Simulation summary

r2SCAN meta-GGA predicts that a Zn atom (bonded to 4 O at 1.87 to 2.12 Å) in amorphous InGaZnO4 (cooled at 3 K/ps) (defect-free, quenched sample 5) (remark: such values missed their lab check; a learned potential made the glass) has a ⁶⁷Zn NMR quadrupolar coupling parameter C_Q of 28.8 MHz and an asymmetry parameter of the nuclear quadrupole interaction of 0.75. r2SCAN on rescaled PBEsol geometries gives a free-standing 0.42 nm thick (110) film of Pt (space group Fm-3m, #225) (3 atomic layers) (remark: not checked against measurements) an energy per atom relative to the bulk crystal at 0 K of 0.949 eV atom⁻¹ and an excess energy per unit nominal surface area at 0 K of 2.07 J m-2. r2SCAN+rVV10 gives rock salt-type Al0.83Sc0.17N:In (2.08% of cations) (stress-free, one quasi-random Al39Sc8InN48 cell) (remark: not checked against measurements) a unit-cell dimension a of 4.143 Å. r2SCAN+rVV10 predicts that the reaction MoO2Cl2 → MoO2Cl* + Cl* (dissociative adsorption) on bare Ni(111) surface (0.83 nm² cell) has a zero-point energy correction to the reaction energy from the separated reactants to the product of -0.01 eV. RPBE//rev-vdW-DF2 gives the reaction RuCl4(g) + Si2H6(g) → Ru(s) + 2 SiCl2(g) + 3 H2(g) (remark: this method missed its lab check, putting depositions too far uphill) a reaction energy from total electronic energies of -2.01 eV, a Gibbs reaction energy at 200 °C, all gases at 1 bar each of -3.94 eV, a Gibbs reaction energy at 300 °C, all gases at 1 bar each of -4.30 eV and a Gibbs reaction energy at 400 °C, all gases at 1 bar each of -4.66 eV. transition-state theory on ωB97M-V//r2SCAN+rVV10 gives the reaction Ru(tmm)(CO)3 → Ru(tmm)(CO)2* + CO (Ru(tmm)(CO)3 = tricarbonyl(trimethylenemethane)ruthenium) at a full inhibitor layer of acetic acid (bound by AcOH + OH* → C2H3O2* + H2O; 6.7 per nm²) on amorphous HfO2 surface bearing 6.7 OH groups per nm² (1.19 nm² cell, gas at 10 Pa) (remark: not checked against measurements; a structure isn't fully relaxed; a surface atom is drawn up, over an unknown barrier; from a constrained structure, not a true saddle; one patch of a glass that a learned potential made; other bonds change too; the final products' energy is unknown; with estimated vibrations) a log10 of the site-normalised net rate (s⁻¹) at 150 °C, parallel reactions not considered of -49.8, a log10 of the site-normalised net rate (s⁻¹) at 250 °C, parallel reactions not considered of -40.4 and a log10 of the site-normalised net rate (s⁻¹) at 350 °C, parallel reactions not considered of -34.0. scalar-relativistic r2SCAN predicts that an isolated pair of neutral P and V atoms (lowest electronic state found) has an energy of the next electron configuration found above the lowest at 1.6 Å separation of 0.45 eV, an energy of the next electron configuration found above the lowest at 1.8 Å separation of 0.81 eV and an energy of the next electron configuration found above the lowest at 2 Å separation of 0.68 eV. a collision-limit estimate on ωB97M-V//PBE0-D3(BJ) with Lindemann falloff gives the gas-phase reaction CH3NHCHCH2 → CH2CHNH + CH3 (remark: not checked against measurements) a log k upper limit (base 10, k in s⁻¹) at 300 °C and 100 Pa N2 of -9.2. r2SCAN meta-GGA gives In at the Σ5 (310)[001] symmetric tilt grain boundary in bcc Mo (substituting on the most open Mo site, one solute atom per 0.78 nm²) (remark: this method missed its lab check) an energy change on moving the solute from a substitutional site in bulk Mo to the segregation site of -0.61 eV. r2SCAN on r2SCAN+rVV10 geometries predicts that one HCl molecule in Si22C22O33H66 model of organosilicate glass (SiCOH) with a methyl-to-silicon ratio of 1 (at one cell's lowest site, centred 2.69 Å from the nearest atom of the undisturbed glass, closest contact H to O 1.84 Å) (remark: not checked against measurements; the glass is a bond-switching model) has an insertion energy (from the gas phase, negative when bound) of -0.25 eV. PBEsol on r2SCAN+rVV10 geometries predicts that a freestanding HfO2 membrane with (001) faces and 6 cation layers, derived from the polar oIII polymorph (Pca2_1) (polar axis c, 1×2 cell, with 2 × (OH⁻ added on the positive face and H⁺ added on the negative face), doped with 1 Nb for Hf and 1 N for O per 52 Å² cell, dopants in the outermost cation layer at the polarization's negative face) (remark: not checked against measurements) has a solution energy (taking up monoclinic NbON and giving off monoclinic HfO2) of -0.523 eV per Nb. r2SCAN meta-GGA predicts that H at an interstitial site in amorphous Ga-Zn oxide (Ga:Zn = 1:2 at. ratio) (charge -1, with H bonded to Ga at 1.56 Å, and 2.58 Å from the nearest O) (remark: a learned potential made the glass; this method's wavenumbers just missed their lab check) has a highest hydrogen mode frequency, harmonic of 1932 cm-1 and a Bader charge of the hydrogen atom of -0.40 e. DFT (PBEsol) gives Ru-for-Al substitution at the CSL interface of RuAl(110) and TiN(111) (Ti-terminated) (one antisite atom per 1.64 nm², matched at 13:21 surface cells, rotated by 11.3°, TiN strained by 1.7% and -1.2%) (remark: the same calculation in r2SCAN missed its lab check; an idealized interface, with no sites tried inside the TiN; the conductor would break within itself first) a Rice–Wang strengthening energy per antisite atom on the RuAl fracture surface (positive if strengthening, negative if embrittling) of 0.59 eV. optB88-vdW//r2SCAN+rVV10 predicts that the reaction N-H* + MoO2Cl2 → N-MoO2Cl* + HCl at a full inhibitor layer of HCOOH (bound by HCOOH + NH2* → CHO2* + NH3; 4.3 per nm²), less one molecule per cell, on a-Si3N4 with 4.3 NH2/nm² and 4.3 NH/nm² (1.16 nm² cell) (remark: not checked against measurements; its edge-sharing tetrahedra may be unusually reactive; one patch of a glass that a learned potential made; the slab has a lower form) has an apparent barrier (transition state vs. separated reactants) of 0.07 eV, an ETS − EIS, with the adsorbed state as initial state (IS) of 1.16 eV, a ΔEr for forming the adsorbed products from the non-interacting reactants of -0.71 eV and a net reaction energy with reactants and products at infinite separation of -0.24 eV. ωB97M-V/SMD//B3LYP-D4 with no outer waters gives [MoO2(C4H4O6)(OH)(H2O)]⁻ in aqueous solution (distorted octahedral, singlet, ligand bound by 1 alcohol O and 1 carboxyl O, protonated at alcohol O and carboxyl O; ligand, in any protonation state: L-tartrate) an intrinsic atomic orbital partial charge on molybdenum of 1.86 e, an intrinsic atomic orbital charge on the L-tartrate ligand of -1.18 e, a q_IAO(OH ligand) of -0.43 e, an intrinsic atomic orbital (IAO) charge of the aqua ligand of 0.05 e, an average IAO charge per oxo ligand of -0.65 e and a charge of the most positive hydrogen atom in the intrinsic atomic orbital basis of 0.427 e. HSE06 on r2SCAN+rVV10 geometries predicts that the 180° domain wall on (100) in polar orthorhombic (Pca21) ZrO2 (with the tetragonal pattern kept and the polar layers in register) (remark: not checked against measurements) has a calculated VBM–CBM gap (of a single domain, on the supercell's k-mesh) of 5.52 eV, a calculated VBM–CBM gap (with the walls, on the supercell's k-mesh) of 5.48 eV, an E_VBM − E_VBM(single domain) of 0.02 eV and a CBM shift with respect to the single domain of -0.03 eV. HSE06 hybrid DFT gives Sn_{Nb} in B-Nb2O5 (space group C2/c, #15) (remark: the carriers may be the host's own; a charge may not be stable; the host's gap is unsure; not checked against measurements) a trap level Et − Ev (+/0) of 0.63 eV and a trap depth Ec − Et (+/0) of 3.54 eV. RPBE on rescaled rev-vdW-DF2 geometries gives Ge in place of one Al atom in the top plane of the Al/Ir-terminated IrAl(110) surface (remark: the same calculation in rev-vdW-DF2 missed its lab check on pure metals) a substitutional energy of Ge at the Al site (μ_Ge and μ_Al from the pure solids) of 0.59 eV and an E_seg (vs. equivalent site 4.4 Å deep, negative when this site is preferred) of -1.51 eV. r2SCAN meta-GGA predicts that Rh (space group Fm-3m, #225) (in tension along [111], other stresses relaxed) (remark: run without spin, though a magnetic state lies lower at the highest stress) has an energy relative to the unstrained structure at 1% tensile strain of 2.0 meV atom⁻¹, an energy relative to the unstrained structure at 2.5% tensile strain of 12.0 meV atom⁻¹, an energy relative to the unstrained structure at 5% tensile strain of 45.1 meV atom⁻¹ and an energy relative to the unstrained structure at 7.5% tensile strain of 94.6 meV atom⁻¹. HISS + one-dimensional multiphonon theory with HSE06 coupling gives O_{i} in alpha-quartz SiO2 (net spin 0 μB at charge 0 and 1 μB at charge -1) (remark: a lower electronic state was found; one vibration describes it poorly; other routes probably dominate; such values missed their lab check badly, and real capture can be far faster) a σp(T = 300 K) for direct multiphonon capture of a hole at a defect of charge -1 of 2.8e-15 cm². PBE0-D3(BJ)//ωB97X-D3(BJ) gives the gas-phase dissociative electron attachment e⁻ + c-C3F6O → C3F5O⁻ (SMILES FC(F)(F)[C]1OC1(F)F) + F (parent molecule: hexafluoropropylene oxide) (remark: not checked against measurements) a thermochemical threshold Eth(0 K) of 2.52 eV. r2SCAN-D4//ωB97X-D3(BJ) predicts that the gas-phase oxidative addition IrCp(CO) + SiH4 → IrH(SiH3)Cp(CO) (remark: the same calculation in ωB97M-V missed its lab check on activation energies; part of the path wasn't followed, so the barrier may be higher; strong spin-orbit coupling is left out) has a transition-state enthalpy at 298 K (relative to the separated reactants, triplet path) of -15.5 kJ/mol. scalar-relativistic PBE0 predicts that a neutral F atom interacting with a neutral Ir atom in vacuum (lowest electronic state found, classical scattering by the repulsive part of the potential, by centre-of-mass energy) (remark: not checked against measurements) has a transport cross section at 100 eV of 3.01 Å², a transport cross section at 300 eV of 1.87 Å², a transport cross section at 1000 eV of 1.00 Å² and a transport cross section at 3000 eV of 0.496 Å². DFT (PBEsol) gives anatase TiO2 with 2 Ti replaced by Te in a supercell of 8 formula units (one quasi-random cell, stress-free, space group P-1, the ideal anatase cell's axes a ≤ b, single domain at 0 K and fixed strain) (remark: the same calculation in r2SCAN+rVV10 missed its lab check) a c-axis relative permittivity between −1 and +1 MV/cm of 49.2, a c-axis induced polarization at E = 1 MV/cm of 4.27 μC/cm² and a volumetric capacitive energy density at 1 MV cm⁻¹ along c of 2.11 J/cm³. RPBE on r2SCAN geometries gives vacancy-mediated migration of Si in Ta2N (space group P-31m, #162) (on Ta's site, paired with a vacancy of Ta) (remark: the same calculation in r2SCAN missed its lab check) a Q at fixed vacancy concentration of 2.31 eV. RPBE gives Si vacancy in Ni3Si (space group Pm-3m) (remark: the same calculation in r2SCAN missed its lab check on diffusion in compounds; uses lower magnetic states in which it wasn't relaxed) an activation energy for migration of 1.98 eV and a sum of defect formation energy and migration barrier, stoichiometric crystal at 300 °C of 3.92 eV. DLPNO-CCSD(T)/CBS//B3LYP-D4 plus ωB97M-V/SMD solvation gives Ge-H bond scission by HF in GeH2(GeH3)-H (a Ge model cluster) in water (3 further explicit waters, etchant at 1 mol/L, direct path with no adduct) (remark: this method missed its lab check; the change with temperature is unreliable; ωB97M-V's barriers for Ge and SiGe are far above those from measured etch rates) a log10 k (Eyring, per bond, k in s⁻¹, 80 °C, 1 M etchant) of -13.3. r2SCAN+rVV10//rev-vdW-DF2 predicts that the reaction Ta(NH3)F4* → Ta(NH2)F4* + H* on N-terminated ε-TaN(10-11) (remark: this method puts whole depositions too far uphill) has a ΔE of reaction with adsorbates at infinite separation of -1.13 eV. B3LYP-D4/C-PCM with no outer waters gives [Cu(NH3)3(H2O)2]²⁺(aq) (square pyramidal, doublet) a bond distance d(O–H) for the H with the most positive atomic charge of 0.972 Å, a ZPE of 431.1 kJ mol⁻¹ and a coordination number of copper of 5. transition-state theory on rev-vdW-DF2//r2SCAN+rVV10 predicts that the reaction O-H* + Ru(tmm)(CO)3 → O-Ru(CO)3(tmm·H)* (Ru(tmm)(CO)3 = tricarbonyl(trimethylenemethane)ruthenium) at a full inhibitor layer of trimethoxy(propyl)silane (bound by Si(nPr)(OMe)3 + H* → SiC5H13O2* + CH4O; 1.6 per nm²), less one molecule per cell, on amorphous Ta2O5 surface bearing 4.7 OH groups per nm² (1.27 nm² cell, gas at 10 Pa) (remark: not checked against measurements; one patch of a glass that a learned potential made; the slab has a lower form; with estimated vibrations) has an Arrhenius parameter Ea for the rate constant from the adsorbed state at 250 °C of 1.03 eV, a log10(k/s⁻¹) from the adsorbed state at 250 °C of 2.9, a log10 of the backward rate constant (s⁻¹) at 250 °C of 1.5 and a log10(r_fwd / s⁻¹) per site at 250 °C, reverse reaction neglected of -6.0. HSE06-D3(BJ)//r2SCAN+rVV10 with a ωB97M-V cluster correction predicts that the etch step (*Si)GeF3 + *Si-F → *Si + *Si + GeF4(g) (GeF4 leaving, with a neighbour's F; once the site has reacted with 2 F2; Ge in place of the reacting Si atom) on Si(100) 2×1 with both atoms of every dimer bearing one F (1.18 nm² cell) (remark: r2SCAN+rVV10 missed its lab check on barriers) has an energy barrier of 2.75 eV, a reverse barrier from the adsorbed products of 0.56 eV and an effective barrier including desorption, defined as the largest rise from any state to a later state of 2.75 eV. DFT (PBEsol) predicts that randomly placed C vacancies in WC (space group P-6m2, #187) (5.9 per 100 lattice sites, or 12% of the C sites) has an RMS atomic displacement from lattice sites of 0.03 Å and a largest principal strain against the perfect crystal at equal volume (in any cell, uncertain by up to 2 points) of 0.6 %.